DFT results

SnLaBO5 (P3_1) by HSE06 → average volume per atom 13 A^3/atom